First-principles data

| formula | system | method | remark | result |
|---|---|---|---|---|
| freestanding (111)-oriented monoclinic HfO2 (P21/c) thin film with a thickness of 8 cation layers | pristine surface | LDA on r2SCAN+rVV10 geometries | not checked against measurements | surface formation energy (mean of both faces) 1.65 J/m²; relative energy ΔE referenced to monoclinic P21/c bulk 311.8 meV per cation; abs(E_vac(top face) − E_vac(bottom face)) 0.00 eV |
| freestanding (001)-oriented monoclinic Hf0.5Zr0.5O2 (P21/c) thin film with a thickness of 6 cation layers | alternating Hf/Zr layers, coverage of 1 H2O per 27 Å² surface cell on each side | HSE06 on r2SCAN+rVV10 geometries | the same calculation in r2SCAN+rVV10 missed its lab check | surface formation energy (mean of both faces, relative to the crystal and free H2O at 0 K) 0.43 J/m²; [E(slab + n H2O) − E(bare slab) − n E(H2O)]/n -1.849 eV |
| freestanding (100)-oriented ZrO2 thin film 6 cation layers thick, cut from the ferroelectric orthorhombic Pca2_1 phase | P ∥ c, 1 HF(ads) per face, 26 Å² cell | one-shot HSE06 on r2SCAN+rVV10 orbitals and geometries | not checked against measurements | surface formation energy (mean of both faces, relative to the crystal and free HF at 0 K) 0.06 J/m²; relative energy (references: bulk monoclinic P21/c and free HF, 0 K) 77.3 meV per cation; energy of the parent bulk crystal relative to the bulk monoclinic (P21/c) phase 62.4 meV per cation; [E(slab + n HF) − E(bare slab) − n E(HF)]/n -2.115 eV |